DFT results

According to HSE06, CdMgSi$_{2}$Sb$_{2}$P$_{2}$ (No. 5) (remark: doubtful: it includes the strain energy of another functional's geometry) has an E$_{mix}$ (ref. MgCdSi$_{2}$P$_{4}$ and MgCdSi$_{2}$Sb$_{4}$, both I$\bar{4}$) of 56.21 meV per atom.